Computed values

formula, symmetry, system, functional, remark, result
P substituting for Sc at the coincidence interface of Al3Sc(111) with Ta-terminated WC-type TaN(0001), -, "one solute atom per 0.87 nm², matched at 1:4 surface cells, rotated by 0°, TaN strained by -1.6% and -1.6%", DFT-PBEsol, "the same calculation in r2SCAN missed its lab check; an idealized interface, with no sites tried inside the TaN; the conductor would break within itself first", "change in Griffith work of interfacial separation per solute atom (Rice-Wang, negative if embrittling), solute on the TaN fracture surface -1.14 eV"
"GaN (wurtzite), Ca content 16.7% and Sn content 16.7% of cation sites", -, "zero external stress, single Ga32Ca8Sn8N48 SQS cell, lowest-lying free (unconstrained) switching path found, 48-f.u. cell", DFT (LDA), not checked against measurements, switching barrier E_b 79.2 meV per formula unit
OsAl, "Pm-3m, cubic", "free-standing 0.48 nm diameter [100] nanowire, longitudinal transport at 300 K, one 4-atom Al2Os2 unit per period", PBEsol on rescaled r2SCAN geometries, not checked against measurements, ballistic conductance at -0.2 eV relative to the Fermi level 5.28 G₀; ballistic conductance at -0.1 eV relative to the Fermi level 4.94 G₀; ballistic conductance at +0.1 eV relative to the Fermi level 3.54 G₀; ballistic conductance at +0.2 eV relative to the Fermi level 2.65 G₀
clean Pt(111) single-crystal surface, -, "ordered monolayer of the phosphonic acid C12H24F3O3P (R-PO(OH)2 → RPO3H* + ½ H2, R = 12,12,12-trifluorododecyl), molecules packed at 4.28 per nm², 2 to a cell", BEEF-vdW on rev-vdW-DF2 geometries, not checked against measurements, reaction energy per molecule relative to the uncoated surface and gas-phase molecules (negative = favorable) -1.21 eV; substrate workfunction (WF) before SAM deposition 5.92 eV
ruthenium substituting for Co at the Σ3 (112)[1-10] symmetric tilt grain boundary in fluorite CoSi2, -, solute coverage of 2.89 nm⁻², r2SCAN + Landauer transport, this method missed its lab check on pure metals' clean boundaries; may not be converged, ΔRA relative to the clean boundary 0.16 fΩ m²; AR 1.87 fΩ m²; average probability of electron reflection 60.3 %; Landauer conductance per unit cross-sectional area 0.3227 ×10¹⁵ S/m²
iridium monosilicide (IrSi), "Pnma, orthorhombic", "P interstitial (P_i), energetically most favorable site, P dislodges Si and takes its place, 6 Ir and 2 Si around P, host Si moved off regular sites, for PH3 decomposing to dissolved P and free H2", DFT-r2SCAN, "not checked against measurements; the lowest interstitial has a host atom off its site, which may take a high barrier to reach; in the undisturbed crystal it would dissolve less, bind to vacancies more strongly and perhaps move faster", heat of solution without zero-point correction 1.99 eV; heat of solution with zero-point correction 1.82 eV
α-cristobalite SiO2(101) with 4.9 single silanols per nm², -, "reaction O-AlMeCl* + H2O → O-AlMe(OH)* + HCl (co-reactant's ligand exchange; following O-H* + AlMe2Cl → O-AlMeCl* + CH4; the grafted Al is bonded to one O and one OH of the surface), 1.63 nm² cell", r2SCAN+rVV10, includes a rearrangement of the surface, zero-point energy correction to the adsorption energy before reaction 0.11 eV
"Ru(0001), with a quarter layer of O in hcp hollows (2×2)", -, "band of the Si-O stretch of O bonded to three Ru and Si (mixed with the symmetric Ru-O stretch of O bonded to three Ru and Si; one mode per cell) at the reacting site after the step SiMe3(NMe2) → SiMe3* + NMe2*, 1.0 nm² cell", DFT-PBEsol, not checked against measurements; the product may have lower forms, IR band intensity per simulation cell (electric field along the surface normal) 44 km/mol
non-crystalline In–Ga–Zn oxide with [In]:[Ga]:[Zn] = 4:2:3, -, "In atom (bonded to 5 O; 2.91 Å from the defect) at interstitial H (charge +1; as a hydroxyl; nearest metals In at 2.6 Å, In at 2.7 Å, In at 2.8 Å, In at 2.9 Å and Ga at 3.1 Å)", HSE06 on r2SCAN geometries, "such values missed their lab check, which had only other elements; a learned potential made the glass", C_Q (e²qQ/h) of ¹¹⁵In -136 MHz
"zirconium-doped TiO2 in the anatase (I41/amd) structure (Zr on 3.12% of Ti sites, 9.1×10²⁰ Zr atoms per cm³)", -, "neutral dopants in a periodic supercell, undoped r2SCAN lattice parameters, without SOC", TASK on r2SCAN geometries, not checked against measurements, "rms electron–defect scattering matrix element of the dopant multiplied by supercell volume Ω, for q = 0.66 Å⁻¹ at 0.12 eV from the conduction band edge 38 eV Å³"
free-standing 6-cation-layer film of hexagonal P-3m1 La2O3 with (0001) faces, -, "indexed on a 3.9 × 3.9 × 6.1 Å cell, 2×2 supercell, clean, 1 Lu substituting for La per 53 Å² cell in the second cation layer", one-shot HSE06 on r2SCAN+rVV10 orbitals and geometries, the same calculation in r2SCAN+rVV10 missed its lab check, "segregation energy of Lu from the film's middle, negative if favorable -0.199 eV per Lu"
COH adsorbed on Al/Cu-terminated θ-CuAl2(101), -, -, rev-vdW-DF2, -, "Bader charge on the adsorbate (net) -2.20 e; work-function difference between the surface with and without the adsorbate, one adsorbate per 1.41 nm² -0.12 eV; largest harmonic frequency of the adsorbed species 3230 cm⁻¹"
transition state of the gas-phase reaction MoCp2 + Si(OH)2(OSiH3)2 → MoH(OSi(OH)(OSiH3)2)Cp2, -, singlet path; second reactant: a molecular model of a geminal silanol; surface modeled: silica, ωB97X-D3(BJ), -, bond-breaking H···O distance 1.20 Å; Mayer bond index of the breaking H···O bond 0.42; Mo···H separation in the nascent bond 1.80 Å; Mayer bond order of the forming Mo-H bond 0.45; Mo···O separation in the nascent bond 2.22 Å; Mayer bond order of the forming Mo-O bond 0.32
AlH(CH3)2(ads) → Al(CH3)2(ads) + H(ads) on acac-precovered (2.5 nm⁻²) Al/Sc-terminated Al3Sc(111), -, "2.03 nm² cell, acac: acetylacetonate", rev-vdW-DF2, "this method missed its lab check on clean surfaces' barriers; the layer rearranges into a higher form than its reference, and a lower one may exist", "activation energy from the adsorbed reactant 0.27 eV; transition-state energy relative to the separately adsorbed products 0.92 eV; transition-state level on the energy profile, with the gas-phase reactant as zero -1.11 eV"
product complex of the gas-phase protolysis NiCp(NO) + HCl → NiCl(NO) + CpH, -, spin multiplicity 1, ωB97X-D3(BJ), spin-contaminated, interatomic distance R(Ni-C) for the bond cleaved during the reaction 2.12 Å; MBO(Ni–C) for the bond broken during the reaction 0.92; interatomic distance R(H-Cl) for the bond cleaved during the reaction 2.82 Å; MBO(H–Cl) for the bond broken during the reaction 0.02; d(Ni–Cl) for the bond formed by the reaction 2.15 Å; Mayer bond index of the Ni-Cl bond that the reaction creates 0.83
H/Si(110) (H-capped everywhere but the reacting site), -, "those unreacted Si-H bonds that were held in place (8 per cell) around the step Ga(CH3)3(g) → Ga(CH3)2* + CH3* (at two bonded surface atoms (bare Si and bare Si)), slab model with a cell area of 1.3 nm²", finite-field PBEsol, not checked against measurements; each bond is taken as a local mode, total IR absorption intensity of these bonds' stretches in the step's initial state (E-field along the surface normal) 61 km/mol
substitutional Zr at the Pt site 1.0 Å below the Si-terminated PtSi(011) surface, -, "crystal axes b, a, c in order of increasing length", RPBE on rescaled rev-vdW-DF2 geometries, the same calculation in rev-vdW-DF2 missed its lab check on pure metals, "reaction energy ΔE for host + Zr(s) → Zr-substituted host + Pt(s) 0.56 eV; solute segregation energy (zero at the corresponding site 4.0 Å deep, negative where this site is more stable) -0.08 eV"
"Ge(110), with one H on each top Ge atom, after adsorbing 4.4 HCl per nm²", -, "removal of one surface atom as GeHCl2(g), 1.36 nm² cell", r2SCAN+rVV10, "not checked against measurements; a rebuilt layer, which a real surface needn't reach; an upper bound", "removal energy at the easiest site found, with any ligands taken from the surface 2.82 eV"
pristine bixbyite Y2O3(111), -, "etch step CH2F2(g) → CH2F (on 1 O and 1 Y) + F (on 3 Y) (CH2F2 breaking its C-F bond), lateral cell size: 1.94 nm²", r2SCAN+rVV10, not checked against measurements, activation energy E_a with respect to the adsorbed reactant state 1.58 eV; ΔE_TS vs. isolated reactants 0.68 eV; energy barrier for the reverse reaction 4.07 eV
interstitial O atom in the vicinity of the a-HfO2/a-InGa3Zn2O8 interface, -, "0.0 Å into amorphous HfO2 from interface 2, bonded to 2 O at charge +2 and to 2 Hf + 1 In + 1 Zn at charge -2", DFT-HSE06, one site in one model; the defect moves or rebonds away from this site, "net magnetic moment (spin only) in charge state -2 0.00 μB; closest-neighbor bond length of the O atom, to Zn, charge state -2 1.969 Å; IAO charge on the oxygen atom (q = -2) -0.93 e"
the reaction CHCHCCHCHCO* → CHCHCCHCH* + CO* on Rh(100), -, -, harmonic transition-state theory on rev-vdW-DF2, this method missed its lab check on barriers, log10(k_f/s⁻¹) at 200 °C 8.2; log10(k_f/s⁻¹) at 300 °C 9.2; log10(k_f/s⁻¹) at 400 °C 10.0; log10 of the backward rate constant in site⁻¹ s⁻¹ at 300 °C and unit coverages 2.6
molybdenite (moly disulfide), "P63/mmc, hexagonal", "N–P defect pair (NS–PS), 2H polytype, lattice parameters from experiment, C3v defect in the 0 charge state", DFT-r2SCAN, the structure may be metastable in r2SCAN, average N–Mo bond length over 3 bonds to the defect N 2.004 Å; phosphorus–nitrogen bond distance in the defect center 2.003 Å; total magnetic moment (spin contribution) 0 μB
parallel two-layer stack of CdCl2 on HfSe2 during interlayer slip from the AbC AbC state to the AbC BcA state, -, "bottom-up stacking notation, uppercase anions, strained into a commensurate 1×1 cell", r2SCAN+rVV10, not checked against measurements, sliding barrier out of AbC AbC stacking 16.16 meV per unit cell; areal sliding energy barrier out of AbC AbC stacking 1.314 meV Å⁻²; E_b for sliding from AbC BcA stacking 9.65 meV per unit cell; peak sliding shear stress from the AbC AbC stacking configuration 288 MPa
rhodium monosilicide (RhSi), "Pnma, orthorhombic", "randomly placed Cl atoms on Si sites, Si-site fraction 12%, overall site fraction 6.0/100", DFT-PBEsol, "a cell changed shape, which a film might not allow", Fermi-level DOS per atom 0.32 states/(eV atom)